Computed values

polar orthorhombic (Pca21) ZrO2 with Sc on 6.25% of the cation sites and V on 6.25% of the cation sites, stress-free, one quasi-random Zr28Sc2V2O64 cell, single domain, axis 1 the long one and 3 along the polarization as counted from fluorite by DFT (PBEsol) (remark: not checked against measurements) → elastic tensor component C44 67 GPa, elastic tensor component C55 54 GPa, elastic tensor component C66 86 GPa
Hf₀.₅Zr₀.₅O₂ (polar orthorhombic Pca2₁) doped with La on 6.25% of the cation sublattice and charge-balanced by vacancies on 1.56% of O sites, (001) film at -2% biaxial strain, one quasi-random Hf15Zr15La2O63 cell, single domain, axis 1 the long one and 3 along the polarization as counted from fluorite by r2SCAN+rVV10 (remark: not checked against measurements) → elastic tensor component C44 77 GPa, elastic tensor component C55 75 GPa, elastic tensor component C66 131 GPa
Ga- and Ta-codoped o-ZrO₂ (Pca2₁), Ga at 12.5% and Ta at 12.5% of the cation sublattice, stress-free, one quasi-random Zr24Ga4Ta4O64 cell, single domain, axis 1 the long one and 3 along the polarization as counted from fluorite by r2SCAN+rVV10 (remark: not checked against measurements; linear only in small strains) → elastic tensor component C44 66 GPa, elastic tensor component C55 54 GPa, elastic tensor component C66 92 GPa
Y,Gd-codoped polar orthorhombic (Pca2_1) Hf₀.₅Zr₀.₅O₂ with Y on 6.25% and Gd on 6.25% of the cation sites and compensating vacancies on 3.12% of the O sites, stress-free, one quasi-random Hf14Zr14Y2Gd2O62 cell, single domain, axis 1 the long one and 3 along the polarization as counted from fluorite by DFT (PBEsol) (remark: not checked against measurements) → elastic tensor component C44 69 GPa, elastic tensor component C55 57 GPa, elastic tensor component C66 94 GPa
HfO₂ (polar orthorhombic Pca2₁) doped with Cr on 6.25% of the cation sublattice and charge-balanced by vacancies on 1.56% of O sites, stress-free, one quasi-random Hf30Cr2O63 cell, single domain, axis 1 the long one and 3 along the polarization as counted from fluorite by DFT-LDA (remark: not checked against measurements) → elastic tensor component C44 91 GPa, elastic tensor component C55 88 GPa, elastic tensor component C66 133 GPa
polar orthorhombic (Pca21) HfO2 with V on 12.5% of the cation sites and compensating vacancies on 3.12% of the cation sites, stress-free, one quasi-random Hf27V4O64 cell, single domain, axis 1 the long one and 3 along the polarization as counted from fluorite by DFT (r2SCAN) (remark: not checked against measurements) → elastic tensor component C44 72 GPa, elastic tensor component C55 51 GPa, elastic tensor component C66 85 GPa
polar orthorhombic (Pca21) HfO2 with Ca on 6.25% of the cation sites and compensating vacancies on 3.12% of the O sites, stress-free, one quasi-random Hf30Ca2O62 cell, single domain, axis 1 the long one and 3 along the polarization as counted from fluorite by DFT (r2SCAN) (remark: not checked against measurements) → elastic tensor component C44 88 GPa, elastic tensor component C55 77 GPa, elastic tensor component C66 111 GPa
Hf₀.₅Zr₀.₅O₂ (polar orthorhombic Pca2₁) doped with Mg on 3.12% of the cation sublattice and charge-balanced by vacancies on 1.56% of O sites, (111) film at -2% biaxial strain, one quasi-random Zr16Hf15MgO63 cell, single domain, axis 1 the long one and 3 along the polarization as counted from fluorite by r2SCAN+rVV10 (remark: not checked against measurements) → elastic tensor component C44 89 GPa, elastic tensor component C55 93 GPa, elastic tensor component C66 129 GPa